Calculated properties

crystal, symmetry, functional, result
ZnTa2O6 (zinc tantalate), Imm2, r2SCAN meta-GGA, zinc 3d occupation number per atom 9.9; Zn 3d-band center vs. VBM (occupied states) -4.61 eV; tantalum 5d occupation number per atom 2.3; Ta 5d-band center vs. VBM (occupied states) -3.93 eV; oxygen 2p occupation number per atom 5.0; O 2p-band center vs. VBM (occupied states) -2.59 eV
AlAg6Mg2, P42/mnm, r2SCAN meta-GGA, NN Ag–Al separation 2.69 Å; NN Mg–Ag separation 2.79 Å
Ag6InGa2, P-1, r2SCAN meta-GGA, abs(CQ) for Ga 19.1 MHz; highest ν_NQR(Ga) 10.6 MHz
GaPtNb, P-6m2, r2SCAN meta-GGA, free-carrier plasma frequency 3.00 eV; RMS Fermi velocity 3.02 ×10⁵ m/s; ρ·λ 18.8 ×10⁻¹⁶ Ω m²; minimum unscreened plasma frequency 2.97 eV; maximum plasma frequency 3.01 eV; ρλ along the most favorable axis 17.5 ×10⁻¹⁶ Ω m²
RhCaSb2, P4/nmm, r2SCAN meta-GGA, ΔEf -0.75 eV/atom
GaInCu2Ni2Ti2, P-4m2, r2SCAN meta-GGA, bulk modulus 158 GPa
AlNiS2, I212121, r2SCAN meta-GGA, energy above the convex hull 52 meV atom⁻¹; energy of cohesion 4.40 eV/atom; mass density 3.50 g/cm³
K3GdSb2O6, P-3m1, HSE06 hybrid DFT, calculated band gap Eg 3.78 eV
CaSnH12P6O12, R-3, r²SCAN+rVV10, Ca-site Vzz -0.91 ×10²¹ V/m²; EFG asymmetry parameter η at the Ca site 0.00; abs(CQ) for Ca 0.893 MHz; highest ν_NQR(Ca) 0.191 MHz; Sn-site Vzz -1.47 ×10²¹ V/m²; EFG asymmetry parameter η at the Sn site 0.00
SrCrO4, P21/c, r2SCAN meta-GGA, abs(CQ) for Cr 5.68 MHz; highest ν_NQR(Cr) 3.23 MHz
Ga5Pd3Ca2, Ibam, r2SCAN meta-GGA, free-carrier plasma frequency 3.63 eV; RMS Fermi velocity 5.04 ×10⁵ m/s; ρ·λ 20.1 ×10⁻¹⁶ Ω m²; minimum unscreened plasma frequency 3.32 eV; maximum plasma frequency 4.04 eV; ρλ along the most favorable axis 16.9 ×10⁻¹⁶ Ω m²
Y2CoRuSi2, P-4m2, r2SCAN meta-GGA, ε1 at 633 nm 1.6; imaginary relative permittivity (2nk) at 633 nm 15
Au2RhSc, I-4m2, r2SCAN meta-GGA, free-carrier plasma frequency 4.33 eV; RMS Fermi velocity 5.41 ×10⁵ m/s; ρ·λ 14.9 ×10⁻¹⁶ Ω m²; minimum unscreened plasma frequency 3.80 eV; maximum plasma frequency 5.23 eV; ρλ along the most favorable axis 11.1 ×10⁻¹⁶ Ω m²
UMg2Li3O6, C2/m, HSE06 hybrid DFT, calculated band gap Eg 4.00 eV
Ag2ZnAl, Pmm2, r2SCAN meta-GGA, elastic stiffness constant C44 63.0 GPa; elastic stiffness constant C55 44.5 GPa; elastic stiffness constant C66 44.6 GPa
Zr8C2N3, C2/m, r2SCAN meta-GGA, calculated band gap Eg 0.00 eV